Within PBE, a 2D form of MoSeTe (+1% biaxial strain in its plane) is found to have a strain-induced change in total energy of 2.139 meV/atom and a mean in-plane 2D stress (positive = tensile) of 1.120 N/m.

Cd7S6Se (R3m) (-1.5% biaxial strain in the (0001) plane) was studied in Stillinger-Weber (force field), where its strain-induced change in total energy equals 4.888 meV/atom and its mean in-plane normal stress in the tension-positive convention equals -2.110 GPa.

Cs2AgSbCl6 double perovskite (Fm-3m) (+1.8% shear strain between [110] and [001]) was studied in BLYP, where its strain-induced change in total energy equals 0.291 meV/atom and its shearing stress equals 0.132 GPa.

Within GFN1-xTB (tight binding), wurtzite CuCl (-1% uniaxial strain along [11-20]) is found to have a strain-induced change in total energy of 0.231 meV/atom and a uniaxial stress (tension positive) of -0.357 GPa.